First-principles data

HSE06 run on alpha-GaN, gallium-site cadmium next to a nitrogen-site vacancy, charge +1, spin 1/2, about Cs symmetry, nucleus: N with 4 Ga at 1.90 to 1.97 Å, 3.65 Å from the atom with the most spin, mean of 2 alike (remark: this charge is never the stable one) finished: p-orbital spin population in the atom's PAW sphere = 0.021 electrons
HSE06 run on monoclinic HfO₂ [P2₁/c, monoclinic], hafnium-site barium next to hafnium-site barium, charge -1, spin 1/2, about C1 symmetry, nucleus: O with 1 O at 2.01 Å and 3 Hf at 2.07 to 2.28 Å, 2.01 Å from the atom with the most spin (remark: this charge is never the stable one) finished: p-orbital spin population in the atom's PAW sphere = 0.370 electrons